r2SCAN gives Sc$_{2}$La$_{2}$Si$_{2}$N in I4/mmm a crystal density of 4.737 g cm⁻³, a nearest-neighbor distance averaged over all atoms of 2.544 Å, a lattice constant a of 4.386 Å, a unit cell dimension c of 15.96 Å and an average distance from the Si site to its 9 nearest neighbors of 3.095 Å.
r2SCAN gives tetragonal Ca₂RbCsSb₂ in P4mm, #99 a crystal density of 3.516 g cm⁻³, a nearest-neighbor distance averaged over all atoms of 3.405 Å, a lattice constant a of 5.432 Å, a unit cell dimension c of 8.678 Å and an average distance from the Sb site to its 4 nearest neighbors of 3.176 Å.
r2SCAN predicts that GaZnPdCa in R3m has a crystal density of 5.641 g cm⁻³, a nearest-neighbor distance averaged over all atoms of 2.648 Å, a lattice constant a of 4.359 Å, a unit cell dimension c of 15.11 Å and an average distance from the Zn site to its 10 nearest neighbors of 2.873 Å.
r2SCAN gives In$_{2}$Ag$_{2}$TeS$_{3}$ in C2 a crystal density of 5.202 g cm⁻³, a nearest-neighbor distance averaged over all atoms of 2.545 Å, a lattice constant a of 13.08 Å, a b-axis length of 5.978 Å, a unit cell dimension c of 6.116 Å and a β angle of the conventional unit cell of 116.7 °.
As measured, AlCuSe2 (chalcopyrite, I-42d) has a density of 4.7 g/cm³. r2SCAN+D3(BJ) gives AlCuSe$_{2}$ in R3m a crystal density of 4.810 g cm⁻³, a nearest-neighbor distance averaged over all atoms of 2.354 Å, a lattice constant a of 3.953 Å, a unit cell dimension c of 19.01 Å and a minimum distance from Cu to any other atom of 2.339 Å.
r2SCAN gives WV2B6 in P6/mmm a crystal density of 7.977 g cm⁻³, a nearest-neighbor distance averaged over all atoms of 1.912 Å, a lattice constant a of 5.227 Å, a unit cell dimension c of 3.085 Å and an average distance from the W site to its 12 nearest neighbors of 2.341 Å.
r2SCAN gives Ti$_{2}$SiGeO$_{8}$ in I$\bar{4}$m2 a crystal density of 4.457 g cm⁻³, a nearest-neighbor distance averaged over all atoms of 1.726 Å, a lattice constant a of 6.306 Å, a unit cell dimension c of 6.080 Å and an avg. 1NN shell distance (Ti site) of 2.049 Å.
PBEsol predicts that AuBaF$_{5}$ in P$\bar{1}$ has a crystal density of 5.215 g cm⁻³, a nearest-neighbor distance averaged over all atoms of 2.075 Å, a b-axis length of 4.902 Å, a unit cell dimension c of 6.305 Å and an average distance from the Ba site to its 6 nearest neighbors of 2.645 Å.
r2SCAN gives MnRu in R$\bar{3}$m (remark: not the ground state; doubtful) a crystal density of 10.63 g cm⁻³, a nearest-neighbor distance averaged over all atoms of 2.495 Å, a lattice constant a of 2.601 Å, a unit cell dimension c of 24.97 Å and an average distance from the Ru site to its 12 nearest neighbors of 2.620 Å.
r2SCAN gives LiCsTe in P$\bar{6}$m2 a crystal density of 3.910 g cm⁻³, a nearest-neighbor distance averaged over all atoms of 3.175 Å, a lattice constant a of 4.814 Å, a unit cell dimension c of 5.659 Å and an average distance from the Te site to its 3 nearest neighbors of 2.779 Å.
r2SCAN predicts that Zn2CdS2Se in Cmc21 has a crystal density of 4.788 g cm⁻³, a nearest-neighbor distance averaged over all atoms of 2.391 Å, a lattice constant a of 12.04 Å, a b-axis length of 6.883 Å, a unit cell dimension c of 6.466 Å and an average distance from Zn to its 4 nearest neighbors of 2.369 Å.
r2SCAN gives ZnCo$_{2}$HfGe$_{2}$ in P$\bar{3}$m1 a crystal density of 10.03 g cm⁻³, a nearest-neighbor distance averaged over all atoms of 2.455 Å, a lattice constant a of 3.972 Å, a unit cell dimension c of 6.142 Å and an average distance from the Hf site to its 14 nearest neighbors of 2.976 Å.
r2SCAN gives FrPdS2 in Cmcm a crystal density of 4.284 g cm⁻³, a nearest-neighbor distance averaged over all atoms of 2.632 Å, a lattice constant a of 6.298 Å, a b-axis length of 13.99 Å, a unit cell dimension c of 6.923 Å and an average distance from the S site to its 2 nearest neighbors of 2.309 Å.
HSE06 gives Pb4CaTe5 in I4/mmm a crystal density of 7.300 g cm⁻³, a nearest-neighbor distance averaged over all atoms of 3.231 Å, a lattice constant a of 4.593 Å, a unit cell dimension c of 32.50 Å and an average distance from the Pb site to its 6 nearest neighbors of 3.252 Å.
PBEsol predicts that Sn5SSe4 in I4/mmm has a crystal density of 6.076 g cm⁻³, a nearest-neighbor distance averaged over all atoms of 2.922 Å, a lattice constant a of 4.175 Å, a unit cell dimension c of 29.52 Å and an average distance from the Sn site to its 6 nearest neighbors of 2.952 Å.
r2SCAN gives Ca2RuNi2 in Immm a crystal density of 5.351 g cm⁻³, a nearest-neighbor distance averaged over all atoms of 2.641 Å, a lattice constant a of 4.199 Å, a b-axis length of 4.901 Å, a unit cell dimension c of 9.005 Å and an average distance from the Ru site to its 4 nearest neighbors of 2.419 Å.
r2SCAN gives SnNa$_{2}$GeCl$_{6}$ in R3 (ε_[1$\bar{1}$00] = -1.5%, uniaxial) a crystal density of 2.481 g cm⁻³, a nearest-neighbor distance averaged over all atoms of 2.529 Å, a shortest Sn nearest-neighbour distance of 2.567 Å and an average Poisson strain of 0.567 %.
HSE06 gives FeFrF$_{6}$ in R$\bar{3}$ a crystal density of 4.242 g cm⁻³, a nearest-neighbor distance averaged over all atoms of 1.934 Å, a lattice constant a of 8.070 Å, a unit cell dimension c of 8.182 Å and an average distance from the Fe site to its 6 nearest neighbors of 1.743 Å.
PBEsol gives PbAlRe in I4mm a crystal density of 13.40 g cm⁻³, a nearest-neighbor distance averaged over all atoms of 2.698 Å, a lattice constant a of 3.386 Å, a unit cell dimension c of 9.089 Å and an average distance from the Pb site to its 10 nearest neighbors of 2.920 Å.
r2SCAN predicts that Ga$_{3}$InN$_{4}$ in Pm has a crystal density of 6.383 g cm⁻³, a nearest-neighbor distance averaged over all atoms of 1.963 Å, a lattice constant a of 5.322 Å, a b-axis length of 3.263 Å, a unit cell dimension c of 5.693 Å and a β angle of the conventional unit cell of 90.12 °.
r2SCAN gives Ni$_{2}$NbSi$_{2}$ in I4/mmm a crystal density of 6.940 g cm⁻³, a nearest-neighbor distance averaged over all atoms of 2.342 Å, a lattice constant a of 3.586 Å, a unit cell dimension c of 9.914 Å and an average distance from the Nb site to its 16 nearest neighbors of 2.922 Å.
PBEsol predicts that Mo2TaVC2 in Cm has a crystal density of 10.10 g cm⁻³, a nearest-neighbor distance averaged over all atoms of 2.070 Å, a lattice constant a of 9.707 Å, a b-axis length of 2.991 Å, a unit cell dimension c of 5.160 Å and a β angle of the conventional unit cell of 100.7 °.
Experimentally, ZnCaOS (P63mc) has a density of 3.66 g/cm³ (hexagonal, calculated from lattice parameters) and a = 3.757 Å (hexagonal). r2SCAN predicts that ZnCaOS in P6$_{3}$mc has a crystal density of 3.693 g cm⁻³, a nearest-neighbor distance averaged over all atoms of 2.106 Å, a lattice constant a of 3.750 Å, a unit cell dimension c of 11.34 Å and an avg. 1NN shell distance (Zn site) of 1.898 Å.
r2SCAN predicts that Ga4PN3 in Pm-3m has a crystal density of 6.394 g cm⁻³, a nearest-neighbor distance averaged over all atoms of 2.252 Å, a lattice constant a of 4.504 Å, an average distance from N to its 6 nearest neighbors of 2.252 Å and an average distance from P to its 6 nearest neighbors of 2.252 Å.